DFT results

Crystal & Symmetry & System & Method & Remark & Result \\
\hline
ordered K1.5Na0.5Te & P-4m2, No. 115 & - & DFT (PBEsol) & - & elastic constant C33 25.88 GPa; elastic constant C44 5.39 GPa; Poisson's ratio (Hill average) 0.315; longitudinal speed of sound in a polycrystal 3.007 km/s; transverse speed of sound in a polycrystal 1.562 km/s; elastic Debye temperature 150.5 K \\
4H-SnS2 & P63mc & at 4 GPa & PET-OMAD-S+D3(BJ) (machine-learned potential) & - & volume 19.6 Å³/atom \\
Mg2BeO3 & Cc, No. 9 & - & hybrid DFT (HSE06) & - & density 2.946 g/cm³; mean distance to the nearest neighbour 1.761 Å; lattice constant a 5.224 Å; lattice constant b 9.230 Å; lattice constant c 5.176 Å; β of the conventional cell 107.4 ° \\
Mg2Sb2SeS3I2 & Cm, No. 8 & - & hybrid DFT (HSE06) & doubtful: it includes the strain energy of another functional's geometry & energy of mixing from MgSbSe2I and MgSbS2I in the C2/m structure 2.223 meV/atom \\
ordered Ba0.75Ca0.25Te & P4/mmm, No. 123 & - & LDA (VWN) & - & hole mass (harmonic mean over directions) 0.372 m_e \\
Ag2ZnSiS2Se2 & C2, No. 5 & - & DFT (PBEsol) & - & volume 21.7 Å³/atom \\
LiScPtSi & F-43m, No. 216 & (001) biaxial strain, ε = -1% & WC & - & volume 14.5 Å³/atom \\
ordered Sn0.25Si0.75 & Cm, No. 8 & (001) biaxial strain, ε = +3% & DFT (LDA) & - & volume 23.4 Å³/atom \\